Q: What does optPBE-vdW give for Ta3NbS8 (R3m) (remark: doubtful: the cells may differ in a second way, such as a distortion that only some of them made, so their differences needn't come from the stated change)?
A: The density of states within about 0.4 eV of the Fermi level is 0.642 states/eV per atom and the energy of mixing from TaS2 and NbS2 in the R3m structure is -2.999 meV/atom.